First-principles data

Q: What does PBEsol give for Cd₆TeSe₅ (P31m)?
A: The polycrystalline longitudinal sound velocity is 3.488 km/s, the isotropic aggregate VS is 1.605 km/s and the Debye temperature from elastic constants is 175.1 K.

Q: What does PBEsol give for HfTiSnO₆ (P312)?
A: The polycrystalline longitudinal sound velocity is 6.946 km/s, the isotropic aggregate VS is 3.850 km/s and the Debye temperature from elastic constants is 567.1 K.

Task: estimate the r2SCAN result for Cu₂MnZrTe₄ (Fmm2).
Answer: polycrystalline longitudinal sound velocity 3.427 km/s, isotropic aggregate VS 1.440 km/s and Debye temperature from elastic constants 157.0 K

Task: estimate the MACE-MPA-0 (machine-learned potential) result for MnWV₄ (F-43m).
Answer: polycrystalline longitudinal sound velocity 5.319 km/s, isotropic aggregate VS 2.823 km/s and Debye temperature from elastic constants 388.8 K

Q: What does PET-OMat-S (machine-learned potential) give for InCu4Sn (F-43m)?
A: The polycrystalline longitudinal sound velocity is 3.832 km/s, the isotropic aggregate VS is 1.819 km/s and the Debye temperature from elastic constants is 244.2 K.

Task: estimate the PBEsol result for WFeIrRh (I-4m2).
Answer: polycrystalline longitudinal sound velocity 5.581 km/s, isotropic aggregate VS 3.115 km/s and Debye temperature from elastic constants 432.9 K

Task: estimate the PBEsol result for LaY₂Cu₃O₆ (C2/m).
Answer: polycrystalline longitudinal sound velocity 5.595 km/s, isotropic aggregate VS 2.475 km/s and Debye temperature from elastic constants 330.9 K

Q: What does LDA give for Sr₄H₅F₃ (P-43m)?
A: The polycrystalline longitudinal sound velocity is 5.157 km/s, the isotropic aggregate VS is 2.938 km/s and the Debye temperature from elastic constants is 391.1 K.

Q: What does PBEsol give for La2LuY3Bi6 (C2/m)?
A: The polycrystalline longitudinal sound velocity is 3.372 km/s, the isotropic aggregate VS is 1.890 km/s and the Debye temperature from elastic constants is 197.8 K.

Q: What does r2SCAN give for Ba₂SrSi₆ (R-3)?
A: The polycrystalline longitudinal sound velocity is 5.256 km/s, the isotropic aggregate VS is 3.157 km/s and the Debye temperature from elastic constants is 356.1 K.

Q: What does PBEsol give for Mg₄AsPN₆ (Cm)?
A: The polycrystalline longitudinal sound velocity is 8.437 km/s, the isotropic aggregate VS is 4.685 km/s and the Debye temperature from elastic constants is 689.5 K.

Q: What does MACE-MPA-0 (machine-learned potential) give for TiIrCo₄ (F-43m)?
A: The polycrystalline longitudinal sound velocity is 5.533 km/s, the isotropic aggregate VS is 2.894 km/s and the Debye temperature from elastic constants is 418.0 K.